Simulation summary

Compound & System & Method & Lowest direct QP gap from one-shot GW starting from r2SCAN [eV] & Minimum direct gap minus fundamental gap from G0W0 on top of r2SCAN [eV] \\
\hline
pyrochlore-type lanthanum zirconate & start: r²SCAN & G0W0 from r2SCAN & 6.05 & 0.03 \\